Formula, Space group, Case, Functional, Result
Sn2Pb3GeTe6, #1, -, r2SCAN, volume 33.6 Å³ per atom
BaHfP2, C2/m, -, TM, volume 23.9 Å³ per atom
AuGeAs2, #12, at 5 GPa, r2SCAN, lowest optical phonon at the zone centre (negative if imaginary) 64.23 cm⁻¹
Cd4SeTe3, #121, -, HLE16, calculated smallest direct gap 1.554 eV
AgGaSeTe, #9, -, PBEsol, elastic Debye temperature 196.8 K
Ba2H2BrI, P4mm, -, r2SCAN, static dielectric constant 9.6
ZrSn2O6, #162, -, LDA, shear modulus (Hill average) 101.0 GPa; Young's modulus (Hill average) 260.6 GPa; elastic constant C11 362.1 GPa; elastic constant C12 168.9 GPa; elastic constant C13 153.9 GPa
GaPOS3, #1, "+2.4% uniaxial strain along [001], other dimensions held", r2SCAN, static dielectric constant 7.1